DFT results

When BaCu2O2 (I41/amd) (+6.75% shear strain between [001] and [100]) is calculated with r2SCAN+D3(BJ) (remark: without LO-TO splitting), the maximum zone-center phonon frequency (no LO-TO splitting) is 618 cm^-1. When Mo3Ag2Cu3 (Amm2) is calculated with GGA-PBEsol (remark: without LO-TO splitting), the maximum zone-center phonon frequency (no LO-TO splitting) is 253 cm^-1. We ran GGA-PBEsol on tetragonal strontium scandium tantalum oxide (Sr2ScTaO6) (P4/mmm) (fixed Ba2ScTaO6 cell) (remark: without LO-TO splitting) and found that its maximum zone-center phonon frequency (no LO-TO splitting) is 790 cm^-1. When cubic Ag-Al compound Ag7Al (Fm-3m) is calculated with GFN1-xTB (tight binding) (remark: without LO-TO splitting), the maximum zone-center phonon frequency (no LO-TO splitting) is 177 cm^-1. When BeCd2Te3 (P3m1) is calculated with GGA-PBEsol (remark: without LO-TO splitting), the maximum zone-center phonon frequency (no LO-TO splitting) is 471 cm^-1. We ran r2SCAN+D4 on KGaPH (P3m1) (remark: without LO-TO splitting) and found that its maximum zone-center phonon frequency (no LO-TO splitting) is 1629 cm^-1. We ran HSE on Mg4Co (I4/m) (remark: without LO-TO splitting) and found that its maximum zone-center phonon frequency (no LO-TO splitting) is 302 cm^-1. We ran Stillinger-Weber (force field) on rhombohedral Hg4Cd3Se2Te5 (R3m) (remark: without LO-TO splitting) and found that its maximum zone-center phonon frequency (no LO-TO splitting) is 236 cm^-1.